Simulation summary

1. TiW2NbO8 in Cmmm, #65, (100) surface plane, thickness t = 10.1 Å: r2SCAN electronic DOS in a window of about ±0.2 eV centered on the Fermi energy 0.288 states/eV per atom